DFT results

| formula | functional | remark | thermochemical reaction threshold ΔE(0 K) [eV] |
|---|---|---|---|
| gas-phase formation of the bare Mn⁺ ion via e⁻ + Mn(CO) → Mn⁺ + CO + 2e⁻ | B2GP-PLYP-D3(BJ)//ωB97X-D3(BJ) | not checked against measurements | 7.37 |
| dissociative electron attachment to gas-phase Bi(SH) giving Bi⁻ + SH | PBE0-D3(BJ)//ωB97X-D3(BJ) | not checked against measurements | 1.24 |
| the gas-phase ion-pair formation e⁻ + HfCl(OH)2 → Hf(OH)2⁺ + Cl⁻ + e⁻ | PBE0-D3(BJ)//ωB97X-D3(BJ) | not checked against measurements | 8.11 |
| gas-phase dissociative electron attachment e⁻ + HfPh(OMe)3 → Hf(OMe)3 + Ph⁻ | ωB97M-V//ωB97X-D3(BJ) | not checked against measurements | 2.78 |
| dissociative electron attachment to gas-phase AsO2Cl yielding AsOCl⁻ + O | B2GP-PLYP-D3(BJ)//ωB97X-D3(BJ) | not checked against measurements | 1.09 |
| gas-phase dissociative ionization e⁻ + AlH2(OMe) → AlH2⁺ + OCH3 + 2 e⁻ | B2GP-PLYP-D3(BJ)//ωB97X-D3(BJ) | not checked against measurements | 12.02 |
| dissociative electron ionisation of an isolated MoCl3I molecule giving neutral MoCl2I, Cl⁺ and 2 outgoing electrons | CCSD(T)//ωB97X-D3(BJ) | not checked against measurements; some of this molecule's thresholds have a large triples correction | 16.30 |
| gas-phase dissociative ionization e⁻ + HfMe(NMe2)2 → HfMe(NMe2)⁺ + NMe2 + 2 e⁻ | r²SCAN-D4//ωB97X-D3(BJ) | not checked against measurements | 9.83 |
| dissociative electron attachment to gas-phase SFCl yielding SCl⁻ + F | r²SCAN-D4//ωB97X-D3(BJ) | not checked against measurements | 1.16 |
| ionizing electron–Sn(OH)4 collision producing Sn(OH)3 + OH⁺ + 2e in the gas phase | ωB97M-V//ωB97X-D3(BJ) | not checked against measurements | 16.72 |
| gas-phase dissociative ionization e⁻ + HfCl3(OEt) → HfCl2(OEt)⁺ + Cl + 2 e⁻ | PBE0-D3(BJ)//ωB97X-D3(BJ) | not checked against measurements | 12.26 |
| gas-phase dissociative ionization e⁻ + SiF2(SMe) → SiF2⁺ + SMe + 2 e⁻ | PBE0-D3(BJ)//ωB97X-D3(BJ) | not checked against measurements | 12.41 |